| Crystal | Case | Theory | Remark | Result |
|---|---|---|---|---|
| (NH₂ + H)/AlN(101̄0) at full coverage (one NH₂ atop each surface Al, one H atop each surface N) | gain peak (mostly the N-H stretch of NH bonded to three Al) in the infrared difference spectrum (after less before, reacting groups only, field normal to the surface, 20 cm-1 line width) of the step N-H* + N-Hf(NH2)3* → (N)2Hf(NH2)2* + NH3 (earlier: HfCl4 binds at N-H and loses Cl as HCl, then NH3 replaces the grafted group's Cl with NH2, releasing HCl (three times)), cell area 0.9 nm² | r2SCAN+rVV10 | not checked against measurements; the product may have lower forms | infrared intensity gained (per cell, as that of one line of the same height) 9.1 km/mol |
| In_n cluster (n = 6) adsorbed on a 1T-phase PtSe₂ monolayer | adsorption only, no surface reaction | r2SCAN+rVV10 | this method missed its lab check | energy of the heaped or upright form less the flat-lying form 0.44 eV |